Computed values

1. the gas-phase dissociative ionization e⁻ + PdO(OH) → PdO + OH⁺ + 2 e⁻: CCSD(T)//ωB97X-D3(BJ) (remark: not checked against measurements) thermochemical threshold energy at 0 K 15.79 eV